Computed values

PBE0 run on ordered Mg0.2Hg0.8Se0.6S0.2Te0.2 [C2221, No. 20] (remark: doubtful: it includes the strain energy of another functional's geometry) finished: ΔE_mix vs. I-4m2 MgHg4S4Te and I-4m2 MgHg4Se4Te = -9.080 meV atom⁻¹
r2SCAN run on ordered Mg0.2Hg0.8Se0.4S0.4Te0.2 [C2, No. 5] finished: ΔE_mix vs. I-4m2 MgHg4S4Te and I-4m2 MgHg4Se4Te = -8.891 meV atom⁻¹